Simulation summary

BiBrCaO₂ in I4mm
functional: mBJ
calculated offset of the smallest direct gap above Eg from the modified Becke–Johnson (mBJ) potential: 0.23 eV